First-principles data

A surface O atom (bonded to 2 Hf, and to Si of the adsorbate; 0.2 Å below the adsorbate-free surface's top heavy atom; one of 2 alike) beside intact adsorbed SiCl4 on clean m-HfO₂(001) (surface coverage 0.95 nm⁻²) was studied in PBEsol ΔSCF on r²SCAN+rVV10 geometries (remark: its lab check passed, but had no case like this; the surface is metastable, as it has a lower form; at best metastable, as a reacted form is lower), where its O 1s core ionization energy (relative to the vacuum level of the surface with no adsorbate, calibrated using one experimental peak) equals 535.89 eV and its XPS chemical shift of O 1s from the substrate component equals -0.30 eV.